Simulation summary

r2SCAN run on Ti4Ru (11-20) surface [#166], slab thickness = 4.4 Å finished: surface formation energy = 2.15 J m-2
HSE06 run on Zr4RuRh [P4/mmm], (101) surface, 9.4 Å film finished: work function = 2.99 eV
OFR2 run on ZrTiPd2Cu2In2 [#115], substitutional lead on the indium site (Pb_In) (14-fold site), 1 of 8 replaced finished: DOS within ~0.4 eV of EF = 0.422 states/eV per atom
rev-vdW-DF2 run on ordered GeSe0.5Te0.5 [#26], two-dimensional (2D) nanosheet, 1L finished: calculated Eg (direct) = 0.874 eV
r2SCAN run on RhPt3 (100) surface [#139], slab thickness = 7.8 Å finished: surface formation energy = 2.16 J m-2
PET-OMAD-S+D3(BJ) (machine-learned potential) run on Hg2SiS4 [#121] finished: enthalpy of formation = -0.49 eV atom⁻¹
HISS+SOC run on HgP2 [Cm], (11-20) surface, 6.7 Å film (remark: doubtful: the gap is so narrow that the bands may be crossed or inverted) finished: calculated Eg (direct) = 0.259 eV
LDA run on MnAsS4 [#12], two-dimensional (2D) nanosheet, 1L finished: DOS within ~0.2 eV of EF = 0.184 states/eV per atom, degree of spin polarisation around EF = -62.06 %, largest atomic spin magnetic moment = 2.220 μB
HSE06 run on Ge8SSe2Te5 [#6], substitutional antimony on the germanium site (Sb_Ge) (site 8 of 8), 1 of 16 replaced finished: calculated widest band gap in the vicinity of the Fermi level = 0.515 eV, calculated energy of the lowest unoccupied state relative to the highest occupied state = 0.000 eV
HSE06 run on IrNi3B2, (100) film, about 11 Å thick ({111} on the underlying cubic axes) finished: DOS within ~0.2 eV of EF = 0.315 states/eV per atom
LDA run on RhCo2 (101) surface [#129], slab thickness = 10.0 Å finished: work function = 4.69 eV
HSE06 run on LuPb2 (110) surface [#139], slab thickness = 10.9 Å finished: DOS within ~0.2 eV of EF = 0.694 states/eV per atom
HSE06 run on Y2CuGa, (110) film, about 7 Å thick finished: calculated bandgap energy = 0.00 eV
r2SCAN run on Cu4Rh2Ti5Al [#107] finished: enthalpy of formation = -0.40 eV atom⁻¹
mBEEF run on MgLa14Bi [#123], neutral missing lanthanum atom (V_La) (site 2 of 5), pure-element reservoirs, 32-atom supercell (remark: doubtful: it includes the strain energy of another functional's geometry) finished: formation energy = 1.35 eV
PBEsol run on Mg3Pd2Ag3 [#189], neutral missing silver atom (V_Ag), pure-element reservoirs, 24-atom supercell finished: formation energy = 1.06 eV
r2SCAN run on NbMo11Al4 [#121], neutral niobium-on-aluminum antisite (Nb_Al), pure-element reservoirs, 32-atom supercell finished: formation energy = 1.66 eV
PBEsol run on PtCu6 [R-3] finished: DOS within ~0.4 eV of EF = 0.325 states/eV per atom
r2SCAN+SOC run on Hf5Zn (010) surface [#65], slab thickness = 6.5 Å finished: DOS within ~0.2 eV of EF = 1.810 states/eV per atom
PET-OMat-S (machine-learned potential) run on WPtCu (100) surface [#129], slab thickness = 4.1 Å finished: surface formation energy = 2.29 J m-2
r2SCAN+SOC run on YGa2Sb [#123], substitutional tin on the antimony site (Sn_Sb), 1 of 8 replaced (remark: doubtful: it includes the strain energy of another functional's geometry) finished: substitution energy E_sub = 0.12 eV
HSE06 run on SrGeF6 (11-20) surface [#166], slab thickness = 3.6 Å finished: electron affinity χ = 2.34 eV
N12 run on Ag2Cu [#164], substitutional cadmium on the silver site (Cd_Ag) (site 1 of 3), 1 of 24 replaced (remark: doubtful: it includes the strain energy of another functional's geometry) finished: substitution energy E_sub = -0.22 eV
r2SCAN+SOC run on Ba3Sc2TaO9 [#164], neutral barium-on-scandium antisite (Ba_Sc), pure-element reservoirs, 30-atom supercell (remark: doubtful: it includes the strain energy of another functional's geometry) finished: formation energy = 6.21 eV